First-principles data

Al2GaIn3P6 (space group #8) / PET-OMAD-S (machine-learned potential) / formation energy from the elements -0.35 eV atom⁻¹
BaCa2Ge3La3Sn3 (space group #5) / GGA-PBEsol / formation energy from the elements -0.71 eV atom⁻¹
Co2Si3TiZr2 (space group #36) / BEEF-vdW (remark: doubtful: it includes the strain energy of another functional's geometry) / formation energy from the elements -0.80 eV atom⁻¹
RuSn3Y (space group #107) / GGA-PBEsol / formation energy from the elements -0.34 eV atom⁻¹
Na4In4As3P (space group P1) / r²SCAN / formation energy from the elements -0.48 eV atom⁻¹
Mo4NiTa5 (space group #123) / vdW-DF-cx (remark: doubtful: it includes the strain energy of another functional's geometry) / formation energy from the elements -0.17 eV atom⁻¹
MgCu2-type Co2La / MACE-MPA-0 (machine-learned potential) / formation energy from the elements -0.05 eV atom⁻¹
MgZn2F6 (space group P-31m) / vdW-DF3-opt2 (remark: doubtful: it includes the strain energy of another functional's geometry) / formation energy from the elements -2.84 eV atom⁻¹
Ca2H3Br (space group P-3m1) / GGA-PBEsol / formation energy from the elements -1.04 eV atom⁻¹
Co3Ge3NiSiTi2 (space group #1) / r²SCAN+rVV10 / formation energy from the elements -0.34 eV atom⁻¹
CoCuSn6 (space group #148) / GGA-PBEsol / formation energy from the elements 0.02 eV atom⁻¹
BaZnO2 (space group Pna21) / GAM (remark: doubtful: it includes the strain energy of another functional's geometry) / formation energy from the elements -1.73 eV atom⁻¹
Al2Ba2CaP4 (space group #12) / HSE / formation energy from the elements -1.11 eV atom⁻¹
AuMoTi2 (space group #123) / mBEEF (remark: doubtful: it includes the strain energy of another functional's geometry) / formation energy from the elements -0.44 eV atom⁻¹
LaMgPd (space group #189) / GGA-PBEsol / formation energy from the elements -0.62 eV atom⁻¹
AlRhY4 (space group #216) / PET-OMat-S (machine-learned potential) / formation energy from the elements -0.51 eV atom⁻¹
GaIn8Pt3 (space group #221) / MACE-MPA-0 (machine-learned potential) / formation energy from the elements -0.37 eV atom⁻¹
Ag3Ca4CuF4Te4 (space group #121) / LAK (remark: doubtful: it includes the strain energy of another functional's geometry) / formation energy from the elements -2.04 eV atom⁻¹
AlCoHf (space group #189) / BLYP (remark: doubtful: it includes the strain energy of another functional's geometry) / formation energy from the elements -0.58 eV atom⁻¹
CdMg4S8Zn3 (space group #1) / GGA-PBEsol / formation energy from the elements -1.08 eV atom⁻¹
WFe2Ni (space group I-4m2) / GGA-PBEsol / formation energy from the elements -0.02 eV atom⁻¹
GaHf2Nb (space group #123) / r²SCAN / formation energy from the elements -0.27 eV atom⁻¹
CuLaSrTe3 (space group #11) / PET-OMat-S (machine-learned potential) / formation energy from the elements -1.25 eV atom⁻¹
Nb2Sn3Pb (space group Fdd2) / GGA-PBEsol / formation energy from the elements -0.12 eV atom⁻¹